With r²SCAN with spin–orbit coupling, we obtain for CsKSiSe<sub>2</sub>S [C2/m] a valence spin splitting of 0.00 meV, a valence spin splitting coefficient α of 0.00 eV Å, a conduction spin splitting of 0.00 meV and a conduction spin splitting coefficient α of 0.00 eV Å.

Calculations on Li<sub>3</sub>(NH)(NH<sub>2</sub>) [Pm] with r²SCAN with spin–orbit coupling yield a valence spin splitting of 0.00 meV and a conduction spin splitting of 0.00 meV.

With r²SCAN with spin–orbit coupling, we obtain for SrCaSi [P4/nmm] a valence spin splitting of 0.00 meV, a valence spin splitting coefficient α of 0.00 eV Å, a conduction spin splitting of 0.00 meV and a conduction spin splitting coefficient α of 0.00 eV Å.

Calculations on C7H5AlCl2O2 [P-1, No. 2] with r²SCAN with spin–orbit coupling yield a valence spin splitting of 0.00 meV, a valence spin splitting coefficient α of 0.00 eV Å, a conduction spin splitting of 0.00 meV and a conduction spin splitting coefficient α of 0.00 eV Å.

Calculations on LaYO<sub>2</sub>(CN<sub>2</sub>) [P3m1] with r²SCAN with spin–orbit coupling yield a valence spin splitting of 24 meV and a conduction spin splitting of 39 meV.

With r²SCAN with spin–orbit coupling, we obtain for K3AgF4 [I4/mmm] a valence spin splitting of 0.00 meV, a valence spin splitting coefficient α of 0.00 eV Å, a conduction spin splitting of 0.00 meV and a conduction spin splitting coefficient α of 0.00 eV Å.

Calculations on C<sub>21</sub>H<sub>15</sub>ClO [Cc] with r²SCAN with spin–orbit coupling yield a valence spin splitting of 0.00 meV and a conduction spin splitting of 0.00 meV.

With r²SCAN with spin–orbit coupling, we obtain for melilite-type Na<sub>2</sub>LiBe<sub>2</sub>F<sub>7</sub> a valence spin splitting of 0.00 meV and a conduction spin splitting of 0.00 meV.

Calculations on Cs<sub>2</sub>Au<sub>2</sub>P<sub>2</sub>S<sub>6</sub> [C2/m] with r²SCAN with spin–orbit coupling yield a valence spin splitting of 0.00 meV, a valence spin splitting coefficient α of 0.00 eV Å, a conduction spin splitting of 0.00 meV and a conduction spin splitting coefficient α of 0.00 eV Å.

With r²SCAN with spin–orbit coupling, we obtain for Mg<sub>2</sub>CdAs<sub>2</sub> [P3m1] a valence spin splitting of 36 meV, a conduction spin splitting of 0.00 meV and a conduction spin splitting coefficient α of 0.29 eV Å.

With r²SCAN with spin–orbit coupling, we obtain for Ge<sub>2</sub>Nb<sub>2</sub>O<sub>7</sub> [P2<sub>1</sub>] a valence spin splitting of 0.00 meV, a conduction spin splitting of 0.00 meV and a conduction spin splitting coefficient α of 0.06 eV Å.

Calculations on NaZnMoO<sub>4</sub>(OH) [Pnma] with r²SCAN with spin–orbit coupling yield a valence spin splitting of 0.00 meV, a valence spin splitting coefficient α of 0.00 eV Å, a conduction spin splitting of 0.00 meV and a conduction spin splitting coefficient α of 0.00 eV Å.